compound  symmetry  system  theory  remark  result
amorphous HfO2 with 6.7 OH per nm²  -  surface Hf atom (bonded to 7 O; 2.5 Å below the adsorbate-free surface's top heavy atom) beside reacted HCl (split into Cl (on Hf) and H (on O)), coverage 0.84 per nm²  HSE06 ΔSCF on r²SCAN+rVV10 geometries  its lab check passed, but had no case like this; one small patch, and a learned potential made the glass; its calibration, in a metal, may not carry over; other products may be lower; less sure for a transition metal in a compound  EB(Hf 4f7/2) (adsorbate-free surface E_vac = 0, calibrated to one experimental line) 21.17 eV
YAl3N4  Cm  Cu on Y's site, an ordered alloy  r²SCAN with HSE06 band edges  a further charge may be stable; this method missed its lab check  maximum stable charge state 4 e; q_min (lowest stable charge state) -2 e
H-covered Si(001)-2×1  -  band of the Ge-B stretch of BH2 bonded to two Ge (mixed with the skeletal bend at Ge bonded to B, Ge and two Si; the lower in wavenumber of 2 such; one mode per cell) at the reacting site after the step BH3(g) + H* → BH2* + H2(g) (at a surface Ge atom next to Ge), 2.4 nm² cell  DFT (PBEsol)  the product may have lower forms  vibrational frequency in the harmonic approximation 371 cm-1
In-Ga-Zn oxide (amorphous, 1:1:4 metal atomic ratio)  -  O atom (bonded to 4 Zn at 1.93 to 2.03 Å), undefected host, quenched structure no. 2  LAK on r²SCAN geometries  such values missed their lab check; a learned potential made the glass  C_Q (e²qQ/h) of ¹⁷O 2.28 MHz
amorphous InGaZnO4 with 6.9 OH/nm²  -  reaction O-H* + ZnEt2 → O-ZnEt* + C2H6 (first ligand exchange), 1.16 nm² surface cell  HSE06-D3(BJ)//r²SCAN+rVV10  r2SCAN+rVV10 missed its lab check on barriers; one patch of a glass that a learned potential made  activation barrier relative to the adsorbed state 0.59 eV; ETS relative to separated reactants -0.68 eV; reverse reaction barrier relative to the adsorbed product state 1.19 eV; effective energy barrier including the desorption step (largest climb from any state to any later state) 0.59 eV
clean ruthenium (0001) surface  -  (ethylcyclopentadienyl)(pyrrolyl)ruthenium adsorbed on a full inhibitor layer of (dimethylamino)trimethylsilane (bound by SiMe3(NMe2) → SiC5H14N* + ½ H2; 1.9 per nm²), 10 Pa gas pressure, 1.57 nm² cell  transition-state theory on optB88-vdW//r²SCAN+rVV10  not checked against measurements; with estimated vibrations  log10 θeq of the intact molecule at 250 °C, neglecting reactions -6.9
amorphous SiO2 surface with a Si-CH3 density of 4.1 nm⁻²  -  reaction C-H* + RuO4 → C-(RuO4·H)*, 10 Pa gas pressure, 1.45 nm² cell  transition-state theory on ωB97M-V//r²SCAN+rVV10  r2SCAN+rVV10 missed its lab check on sticking probabilities; a lower, reacted state exists; may include the release of crowding strain; one patch of a glass that a learned potential made; the product can fall back, so it assumes a further step that takes 1 s; the slab may have a lower form  log₁₀ of the net reaction rate per surface site (s⁻¹) at 150 °C, side reactions ignored -9.1; log₁₀ of the net reaction rate per surface site (s⁻¹) at 250 °C, side reactions ignored -7.3; log₁₀ of the net reaction rate per surface site (s⁻¹) at 350 °C, side reactions ignored -6.1; log₁₀ of the net reaction rate per surface site (s⁻¹) at 450 °C, side reactions ignored -5.2
Mo(321) with adsorbed CH3NCH  -  -  optB88-vdW//rev-vdW-DF2  the same calculation in rev-vdW-DF2 missed its lab check  formation energy (gas-phase references: CH4, NH3, H2) 0.77 eV
gas-phase silylation reaction IrCl(CO)3 + Si2H6 → Ir(SiH3)(CO)3 + SiH3Cl  -  -  ωB97M-V//ωB97X-D3(BJ)  not checked against measurements  298 K reaction enthalpy -59.4 kJ/mol; Gibbs free energy of reaction at 100 °C and 1 bar -62.2 kJ/mol; Gibbs free energy of reaction at 200 °C and 1 bar -62.4 kJ/mol; Gibbs free energy of reaction at 300 °C and 1 bar -62.4 kJ/mol; Gibbs free energy of reaction at 400 °C and 1 bar -62.4 kJ/mol
oxygen vacancy (V_O) close to the interface between amorphous HfO2 and amorphous InGaZn4O7  -  depth in a-InGaZn4O7 = 0.1 Å, relative to interface 2  r2SCAN meta-GGA  one site in one model; shallow levels aren't counted; a lower structure may be missing  Fermi-level-independent charge state in the band gap of amorphous InGaZn4O7 2 e
In-Ga-Zn oxide (amorphous, 3:2:1 metal atomic ratio)  -  12 O atoms (those within 4 Å of the defect) at an O vacancy holding one H (charge +1; as H on metal; the missing O was bonded to 3 In and 1 Ga; nearest metals In at 1.9 Å, In at 2.2 Å, In at 2.6 Å, Ga at 2.7 Å and In at 3.8 Å)  r2SCAN meta-GGA  not checked against measurements; a learned potential made the glass; without the cell's charged background, about 0.2 eV higher per unit of positive charge  mean O 1s ΔBE (initial state, same atoms, defective minus defect-free) 0.01 eV
reaction Rh(acac)(cod)(g) + 53/2 N2O(g) → Rh(s) + 13 CO2(g) + 7 H2(g) + 53/2 N2(g) + 5/2 H2O(g)  -  acac: acetylacetonate, cod: 1,5-cyclooctadiene  ωB97M(2) with measured sublimation enthalpies  the same calculation in ωB97M-V missed its lab check  enthalpy of reaction at 298 K -78.66 eV
ZrSiO4  I41/amd  vacancy of Zr, charge -3, spin 1/2, about Cs symmetry, nucleus: O with 1 Si at 1.63 Å and 2 Zr at 2.13 to 2.32 Å, 2.86 Å from the atom with the most spin, mean of 2 alike  PBEsol on HSE06 geometries  this charge is never the stable one; the state is in doubt  ¹⁷O Fermi contact term -2.55 MHz; anisotropic ¹⁷O hyperfine coupling constant b (A∥ = a + 2b) -4.47 MHz; Voronoi atomic spin population ρ 0.026 electrons
isolated neutral Fe–I diatomic system  -  in the lowest electronic state located  scalar-relativistic r²SCAN  -  HOMO energy at 0.7 Å -5.93 eV; HOMO energy at 0.8 Å -5.22 eV; HOMO energy at 0.9 Å -5.34 eV; HOMO energy at 1 Å -5.89 eV; HOMO energy at 1.1 Å -4.83 eV; HOMO energy at 1.2 Å -4.90 eV
interstitial H in amorphous In-Zn oxide (In:Zn = 1:1)  -  162-atom sample no. 2, Fermi level at the conduction band minimum, against ½H2  DD-PBE0  a learned potential made the glass; not checked against measurements; includes a lasting rearrangement of the glass  most-stable-site formation energy (charge -1, OH plus two adjacent trapped electrons) -0.26 eV
diamond-cubic germanium  -  point defect O_{Ge}, experimental lattice parameters, charge state -2, Cs symmetry  r2SCAN meta-GGA  -  average distance between the defect O and its 2 neighbouring Ge atoms in a supercell of 64 lattice sites sampled at a single k-point 1.827 Å; total spin moment m_spin 0 μB